First-principles data

With TPSS, we obtain for PbAl2ZrO6 (space group P4/mmm, #123) (remark: doubtful: it includes the strain energy of another functional's geometry) a ΔH_f of -2.63 eV atom⁻¹.

With rev-vdW-DF2, we obtain for Mo2SeTe3 (space group P-6m2) (P3m1 order with 15% unlike pairs) a crystal density of 7.455 g/cc, a ⟨d_NN⟩ of 2.691 Å, a cell parameter a of 3.484 Å and a c of 27.70 Å.

Calculations on wurtzite BeO (+1.5% strain applied along the [0001] axis) with DFT (PBEsol) yield a ΔE vs. the undeformed cell of 2.001 meV per atom and a uniaxial normal stress (compression negative) of 6.584 GPa.

With r2SCAN meta-GGA, we obtain for Fe2CoPt (space group P2/m, #10) a density of states within about 0.2 eV of the Fermi energy of 0.795 states/eV per atom, a ⟨v_F⟩ of 3.299 10⁵ m/s, a degree of spin polarisation around E_F of -66.08 % and a maximum local spin moment of 3.016 Bohr magnetons.